Computed values

With PW6B95-D3(BJ)//ωB97X-D3(BJ), we obtain for the gas-phase abstraction WCl6 + GeH3 → WCl5 + GeH3Cl (remark: the same calculation in ωB97M-V missed its lab check on transition metals' reaction enthalpies; strong spin-orbit coupling is left out) a Δ$_r$H(298 K) of -188.4 kJ/mol.
With ωB97M-V//ωB97X-D3(BJ), we obtain for the protonolysis reaction MoO(OH)$_2$Cl$_2$(g) + H$_2$O(g) → MoO(OH)$_3$Cl(g) + HCl(g) (remark: this method missed its lab check on transition metals' reaction enthalpies) a Δ$_r$H(298 K) of 13.8 kJ/mol, a Δ$_r$G(100 °C, 1 bar) of 13.9 kJ/mol, a Δ$_r$G(200 °C, 1 bar) of 13.8 kJ/mol, a Δ$_r$G(300 °C, 1 bar) of 13.7 kJ/mol and a Δ$_r$G(400 °C, 1 bar) of 13.4 kJ/mol.
Calculations on MoOCl$_4$ + H$_2$S → Mo(OH)(SH)Cl$_4$ (addition, gas phase) with ωB97M-V//ωB97X-D3(BJ) (remark: not checked against measurements) yield a Δ$_r$H(298 K) of 90.5 kJ/mol, a Δ$_r$G(100 °C, 1 bar) of 145.0 kJ/mol, a Δ$_r$G(200 °C, 1 bar) of 159.6 kJ/mol, a Δ$_r$G(300 °C, 1 bar) of 174.0 kJ/mol and a Δ$_r$G(400 °C, 1 bar) of 188.1 kJ/mol.
Calculations on the protonolysis reaction SiH$_2$I$_2$(g) + CH$_3$C(O)OH(g) → SiHI$_2$OC(CH$_3$)(O)(g) + H$_2$(g) with PW6B95-D3(BJ)//ωB97X-D3(BJ) yield a Δ$_r$H(298 K) of -73.3 kJ/mol.
With PBE0-D3(BJ)//ωB97X-D3(BJ), we obtain for the protonolysis channel of the gas-phase PtF$_6$ + CH$_3$CH(CH$_3$)OH reaction leading to Pt(CH$_3$CH(CH$_3$)O)F$_5$ + HF (remark: the same calculation in ωB97M-V missed its lab check on transition metals' reaction enthalpies; a species has a lower, rearranged form; strong spin-orbit coupling is left out) a Δ$_r$H(298 K) of -150.1 kJ/mol.
With PBE0-D3(BJ)//ωB97X-D3(BJ), we obtain for the gas-phase ligand exchange B(CH3)3 + GeH4 → BH(CH3)2 + GeH3CH3 (remark: not checked against measurements) a Δ$_r$H(298 K) of 25.8 kJ/mol.
With PW6B95-D3(BJ)//ωB97X-D3(BJ), we obtain for the gas-phase ligand exchange MoCl5 + In(CH3)3 → Mo(CH3)Cl4 + In(CH3)2Cl (remark: not checked against measurements) a Δ$_r$H(298 K) of -81.6 kJ/mol.
Calculations on the gas-phase protolysis MnCp2 + CH3C(O)OH → Mn(CH3C(O)O)Cp + CpH with PW6B95-D3(BJ)//ωB97X-D3(BJ) (remark: the same calculation in ωB97M-V missed its lab check on transition metals' reaction enthalpies; a ground state's spin is unsure) yield a Δ$_r$H(298 K) of -28.2 kJ/mol.
With ωB97M-V//ωB97X-D3(BJ), we obtain for the gas-phase ligand exchange WH2Br3 + BH3 → WH3Br2 + BH2Br (remark: not checked against measurements; strong spin-orbit coupling is left out) a Δ$_r$H(298 K) of 23.2 kJ/mol, a Δ$_r$G(100 °C, 1 bar) of 18.4 kJ/mol, a Δ$_r$G(200 °C, 1 bar) of 16.5 kJ/mol, a Δ$_r$G(300 °C, 1 bar) of 14.5 kJ/mol and a Δ$_r$G(400 °C, 1 bar) of 12.4 kJ/mol.
Calculations on the gas-phase protolysis Ti(CH3O)I3 + CH3OH → Ti(CH3O)2I2 + HI with CCSD(T)//ωB97X-D3(BJ) (remark: the same calculation in ωB97M-V missed its lab check on transition metals' reaction enthalpies) yield a Δ$_r$H(298 K) of -6.4 kJ/mol.
With ωB97M-V//ωB97X-D3(BJ), we obtain for the gas-phase reaction WBr5 + CH3OH → W(CH3O)Br4 + HBr (remark: this method missed its lab check on transition metals' reaction enthalpies; strong spin-orbit coupling is left out) a Δ$_r$H(298 K) of -51.4 kJ/mol, a Δ$_r$G(100 °C, 1 bar) of -47.8 kJ/mol, a Δ$_r$G(200 °C, 1 bar) of -46.7 kJ/mol, a Δ$_r$G(300 °C, 1 bar) of -45.6 kJ/mol and a Δ$_r$G(400 °C, 1 bar) of -44.6 kJ/mol.
Calculations on the gas-phase reaction Rh(Me-amd)(CO)$_2$ + HBr → RhH(Me-amd)Br(CO)$_2$ (Me-amd: N,N'-dimethylacetamidinate) with ωB97M-V//ωB97X-D3(BJ) (remark: this method missed its lab check on transition metals' reaction enthalpies; the path may end in a higher isomer of the product) yield a Δ$_r$H(298 K) of -48.0 kJ/mol, a Δ$_r$G(100 °C, 1 bar) of 11.8 kJ/mol, a Δ$_r$G(200 °C, 1 bar) of 28.0 kJ/mol, a Δ$_r$G(300 °C, 1 bar) of 44.1 kJ/mol and a Δ$_r$G(400 °C, 1 bar) of 60.1 kJ/mol.
With PBE0-D3(BJ)//ωB97X-D3(BJ), we obtain for the gas-phase abstraction Ru(cod)(CO)3 + CH3 → Ru(cyclo[CH2CH2CHCHCH2CHCHCH])(CO)3 + CH4 (cod: 1,5-cyclooctadiene) (remark: the same calculation in ωB97M-V missed its lab check on transition metals' reaction enthalpies) a Δ$_r$H(298 K) of -83.4 kJ/mol.
With PBE0-D3(BJ)//ωB97X-D3(BJ), we obtain for the gas-phase abstraction MoO2(acac)2 + CH3 → MoO2(CH3C(O)CHC(CH2)O)(acac) + CH4 (acac: acetylacetonate) (remark: the same calculation in ωB97M-V missed its lab check on transition metals' reaction enthalpies) a Δ$_r$H(298 K) of -52.7 kJ/mol.
With ωB97M-V//ωB97X-D3(BJ), we obtain for the gas-phase silylation Co(tmeda)Cl2 + SiHCl3 → Co(SiCl3)(tmeda)Cl + HCl (tmeda: tetramethylethylenediamine) (remark: not checked against measurements) a Δ$_r$H(298 K) of 99.0 kJ/mol, a Δ$_r$G(100 °C, 1 bar) of 108.1 kJ/mol, a Δ$_r$G(200 °C, 1 bar) of 111.4 kJ/mol, a Δ$_r$G(300 °C, 1 bar) of 114.8 kJ/mol and a Δ$_r$G(400 °C, 1 bar) of 118.2 kJ/mol.